Simulation summary

Within r²SCAN, Ni2Ge on an InAlP2(001) substrate is found to have an energy per unit interface area of 0.92 J/m^2.

Mg2Au on a Ga2AsSb(001) substrate was studied in r²SCAN, where its energy per unit interface area equals 0.48 J/m^2.

TaNi3 on a CdTe(001) substrate was studied in r²SCAN, where its energy per unit interface area equals 1.24 J/m^2.

Within r²SCAN, WB on a ZnSe(001) substrate is found to have an energy per unit interface area of 2.13 J/m^2.

Within r²SCAN, TaV2 on In2AsP(110) is found to have an energy per unit interface area of -0.08 J/m^2.

Within r²SCAN, NbRh3 on an InGaP2(001) substrate is found to have an energy per unit interface area of -0.31 J/m^2.

Within r²SCAN, TiSb2 on a GaN(10-10) substrate is found to have an energy per unit interface area of 0.76 J/m^2.

Within r²SCAN, Sc on BeTe(110) is found to have an energy per unit interface area of -1.15 J/m^2.

PtCoO2 on a c-BN(110) substrate was studied in r²SCAN, where its energy per unit interface area equals 0.56 J/m^2.

Within r²SCAN, NbO on a GaN(000-1) substrate is found to have an energy per unit interface area of -1.10 J/m^2.

CrB on O-terminated diamond(111) was studied in r²SCAN, where its energy per unit interface area equals -3.30 J/m^2.

RhBi2 on a ZnO(000-1) substrate was studied in r²SCAN, where its energy per unit interface area equals 1.27 J/m^2.

Within r²SCAN, PdSb2 on a CdTe(110) substrate is found to have an energy per unit interface area of 0.68 J/m^2.

ZrB2 on a diamond(001) substrate was studied in r²SCAN, where its energy per unit interface area equals 4.69 J/m^2.

Within r²SCAN, NbB2 on a GaN(000-1) substrate is found to have an energy per unit interface area of 0.38 J/m^2.

InP3 on a diamond(001) substrate was studied in r²SCAN, where its energy per unit interface area equals 3.34 J/m^2.